Computed values

Crystal  Case  Theory  Density of states within about 0.2 eV of the Fermi level [states/eV per atom]
Ti3V2C5  (010) film, about 8 Å thick, with Ta for the outermost Ti  PBEsol  0.401